First-principles data

geminal-silanol-terminated α-quartz SiO₂(0001) (9.7 OH nm⁻²), etch step (*O)SiF3 + NH3(g) → *OH + SiF3(NH2)(g) (NH3 breaking the last Si-O back bond; once the site has reacted with 1 HF), 1.44 nm² surface cell by HSE06-D3(BJ)//r2SCAN+rVV10 (remark: not checked against measurements) -> energy change on adsorption of the intact reactant (negative if bound) -0.76 eV, reaction energy ΔEr (free reactants → free products) 0.82 eV, reaction energy from separated reactants to separated products at the most favorable site found 0.44 eV, energy change on forming the adsorbed products from the separated reactants -0.02 eV